Computed values

r2SCAN meta-GGA gives the Mg-Ni compound MgNi [R-3m] a resistivity times mean free path, ρλ (along c) of 9.099 10⁻¹⁶ Ω m².

TM predicts that GaSF [R3m] (at 6 GPa) has a calculated smallest direct gap of 3.773 eV.